crystal & space group & functional & result \\
\hline
Al4Pd4Sr3 & Immm, No. 71 & r²SCAN & Pd 4d orbital occupancy per atom 9.5; mean energy of the filled palladium 4d states measured from the Fermi level -3.11 eV; Al 3p orbital occupancy per atom 2.3; mean energy of the filled aluminum 3p states measured from the Fermi level -2.45 eV \\
Ag3GaAl2 & P21/m & r²SCAN & ε_1 at 633 nm -14; imaginary part of the dielectric function at 633 nm 30 \\
TiPtAl & P-62m & r²SCAN & imaginary dielectric function ε_2 (interband only) at 0.5 eV 19; imaginary dielectric function ε_2 (interband only) at 0.75 eV 33; imaginary dielectric function ε_2 (interband only) at 1 eV 36; imaginary dielectric function ε_2 (interband only) at 1.25 eV 31; imaginary dielectric function ε_2 (interband only) at 1.5 eV 38; imaginary dielectric function ε_2 (interband only) at 2 eV 26 \\
Al14GaSi & Amm2, No. 38 & r²SCAN & average volume of gallium atoms by Bader partitioning 18.9 Å3; average volume of aluminum atoms by Bader partitioning 15.2 Å3; average volume of silicon atoms by Bader partitioning 22.3 Å3 \\